Ca6IrTe2 (P-62m, no. 189) by r2SCAN+rVV10 => ε″ (interband, 3 eV) 6.4, ε″ (interband, 5 eV) 7.7